Calculated properties

NaYSe2 [R-3m] by HSE06 hybrid DFT → calculated direct gap Eg^dir 3.72 eV, calculated energy gap including spin-orbit interaction 2.52 eV
Mg4Se3S [R3m, #160], arsenic-for-selenium substitution by the study of a defect (r²SCAN+rVV10, along one configuration coordinate) → Huang-Rhys factor of the defect 17.6, RT width of the acceptor PL band 0.44 eV